With r2SCAN, we obtain for K₃TmSb₂O₆ (space group #164) a Bader volume averaged over K sites of 19.1 Å3, a Bader volume averaged over Tm sites of 12.2 Å3, a Bader volume averaged over Sb sites of 26.1 Å3 and a Bader volume averaged over O sites of 16.4 Å3.

Calculations on MnNiPtAl (space group #216) with r2SCAN yield a Bader volume averaged over Mn sites of 10.2 Å3, a Bader volume averaged over Ni sites of 13.9 Å3, a Bader volume averaged over Pt sites of 23.9 Å3 and a Bader volume averaged over Al sites of 5.8 Å3.